First-principles data

- zinc blende InP (space group F-43m), technetium substituting for indium (TcIn), energetically preferred configuration in each charge state: DD-r2SCAN isotropic principal value of the elastic dipole (positive if it expands the crystal) (charge 0) -6.8 eV
- amorphous Ga-Zn oxide (Ga:Zn = 1:5), H atom (of a hydroxyl; nearest O at 0.987 and 1.68 Å; its O has Ga at 1.84 Å (which has 4 O), Zn at 2.03 Å (4 O)) at interstitial H (charge +1; as a hydroxyl; nearest metals Zn at 2.3 Å, Zn at 2.4 Å, Zn at 2.4 Å, Ga at 2.6 Å and Zn at 3.1 Å): LAK on r2SCAN geometries (remark: such values missed their lab check, which had only other elements; a learned potential made the glass; includes a lasting rearrangement of the glass) quadrupole coupling C_Q of ²H 0.222 MHz, field-gradient asymmetry η 0.09
- Y/V-codoped HfO2 in the antipolar Pbca phase, 9.38 cation% Y and 9.38 cation% V, zero stress, one Hf26Y3V3O64 special quasirandom structure (SQS): HSE06 on r2SCAN+rVV10 geometries (remark: not checked against measurements) energy relative to the polar Pca21 phase 38.8 meV per formula unit
- LuCu2 (space group Imma), averaged over orientations, single crystal with fully diffuse surfaces: r2SCAN + spin-orbit coupling + a Boltzmann size-effect model (remark: not checked against measurements; its bulk resistivity comes from a calculation that missed its lab check) square-wire resistivity at 295 K (5 nm wide) 49.4 μΩ cm, square-wire resistivity at 295 K (10 nm wide) 35.1 μΩ cm, square-wire resistivity at 295 K (20 nm wide) 28.0 μΩ cm, square-wire resistivity at 295 K (50 nm wide) 23.8 μΩ cm
- BAs (space group F-43m), O interstitial at the B-core 30° Shockley partial dislocation, Burgers vector 1/6⟨112⟩, line along ⟨110⟩, glide plane (111), core structure: glide set, with its core atoms paired along the line, one defect per 13.5 Å of line: HSE06 on r2SCAN geometries (remark: the same calculation in r2SCAN missed its lab check in Si) binding energy to the dislocation (positive if they attract, charge 0) 2.22 eV
- gaseous MoCl4(thf)2⁻, quartet, anion of: tetrachlorobis(tetrahydrofuran)molybdenum: ωB97X-D3(BJ) zero-point energy 6.655 eV
- rutile TiO2 (space group P42/mnm), Ni on Ti's site, charge +2, spin 1, about Cs symmetry, nucleus: O with 3 Ti at 1.88 to 2.13 Å, 2.74 Å from the atom with the most spin: HSE06 (remark: a lower, rearranged state exists; the ground state is unsure) principal ¹⁷O hyperfine value (smallest in size) -0.34 MHz, principal ¹⁷O hyperfine value (middle in size) -6.26 MHz, principal ¹⁷O hyperfine value (largest in size) -8.75 MHz, core-polarization part of the isotropic ¹⁷O hyperfine coupling 3.77 MHz
- intermetallic NiAl (space group Pm-3m), uniaxial tension along [100] superimposed on a constant hydrostatic tensile stress of 2 GPa, other stress components relaxed, stress and strain relative to the hydrostatic state: r²SCAN (remark: past the first instability in r2SCAN) transverse strain (along [010], at 55% tensile strain) -11.2 %, transverse strain (along [010], at 57.5% tensile strain) -11.2 %, transverse strain (along [010], at 60% tensile strain) -11.3 %, transverse strain (along [010], at 62.5% tensile strain) -11.4 %, transverse strain (along [010], at 65% tensile strain) -11.5 %, transverse strain (along [010], at 67.5% tensile strain) -11.5 %